When ZrTiS4 in P-3m1 (+3.6% shear strain between [0001] and [1-100]) is calculated with PBE+D3(BJ), the energy relative to the unstrained cell is 1.213 meV/atom and the shear stress is 0.512 GPa.
When tetragonal CaCoO$_{2}$ in P4/mmm, tetragonal (-0.8% [100] uniaxial strain) is calculated with SevenNet-l3i5 (machine-learned potential), the energy relative to the unstrained cell is 0.147 meV/atom and the uniaxial stress, positive in tension is -0.509 GPa.
When GeSi3 in P-4m2 (+3.6% biaxial strain in the (100) plane) is calculated with Tersoff (force field), the energy relative to the unstrained cell is 30.20 meV/atom and the mean in-plane stress, positive in tension is 6.178 GPa.
When orthorhombic Mg$_{2}$Zn$_{3}$O$_{5}$ in Imm2, orthorhombic (biaxially strained by -0.5% in the (001) plane) is calculated with rigid-ion Morse (force field), the energy relative to the unstrained cell is 0.133 meV/atom and the mean in-plane stress, positive in tension is -0.367 GPa.
When Y3Sc2AlN6 in Cm (-0.8% biaxial strain in the (100) plane) is calculated with DFT (r2SCAN), the energy relative to the unstrained cell is 2.100 meV/atom and the mean in-plane stress, positive in tension is -3.168 GPa.
When β-GaAlO$_{3}$ ([001], [010] shear strain component = +1.8%) is calculated with PET-MAD-S 1.6 (machine-learned potential), the energy relative to the unstrained cell is 0.597 meV/atom and the shear stress is 1.051 GPa.
When orthorhombic CoNiSi$_{2}$ in Pmn2$_{1}$, orthorhombic (biaxially strained by +2% in the (001) plane) is calculated with PET-MAD-S 1.6 (machine-learned potential), the energy relative to the unstrained cell is 8.544 meV/atom and the mean in-plane stress, positive in tension is 5.666 GPa.
We ran DFT (r2SCAN) on Pb2Sn8Se5Te5 in Cm (-2.4% biaxial strain in the (001) plane, other dimensions held) and found that its energy relative to the unstrained cell is 9.999 meV/atom and its mean in-plane stress, positive in tension is -2.277 GPa.
We ran DFT-PBEsol on rhombohedral TiSn$_{3}$S$_{8}$ in R-3m, rhombohedral (biaxially strained by +2.25% in the (0001) plane) and found that its energy relative to the unstrained cell is 5.519 meV/atom and its mean in-plane stress, positive in tension is 1.781 GPa.
We ran DFT-PBE on hexagonal-diamond germanium ([11-20], [0001] shear strain component = +1.2%) and found that its energy relative to the unstrained cell is 0.385 meV/atom and its shear stress is 0.422 GPa.
We ran PET-OMAD-S (machine-learned potential) on rhombohedral PtCoOSe in R3m, rhombohedral (biaxially strained by -1.2% in the (10-10) plane) and found that its energy relative to the unstrained cell is 3.985 meV/atom and its mean in-plane stress, positive in tension is -4.139 GPa.
We ran PET-OMat-S (machine-learned potential) on orthorhombic Pb$_{2}$CdAs$_{2}$ in Cmc2$_{1}$, orthorhombic ([100], [001] shear strain component = +1.5%) and found that its energy relative to the unstrained cell is 0.302 meV/atom and its shear stress is 0.217 GPa.
We ran PET-MAD-S 1.6 (machine-learned potential) on ZrScInC in P-6m2 (-3% biaxial strain in the (10-10) plane, other dimensions held) and found that its energy relative to the unstrained cell is 25.27 meV/atom and its mean in-plane stress, positive in tension is -7.749 GPa.
We ran DFT-PBEsol on alpha-Si3N4 in P31c (+1.5% uniaxial strain along [1-100]) and found that its energy relative to the unstrained cell is 2.374 meV/atom and its uniaxial stress, positive in tension is 4.958 GPa.
We ran DFT-PBE on a sheet of WMo3SSe7 (+2% biaxial strain in its plane) and found that its energy relative to the unstrained cell is 10.13 meV/atom and its mean in-plane stress, positive in tension is 2.573 N/m.
When rhombohedral YTaAg$_{2}$Cu$_{8}$ in R3m, rhombohedral (biaxially strained by +1% in the (0001) plane) is calculated with SevenNet-l3i5 (machine-learned potential), the energy relative to the unstrained cell is 1.651 meV/atom and the mean in-plane stress, positive in tension is 1.826 GPa.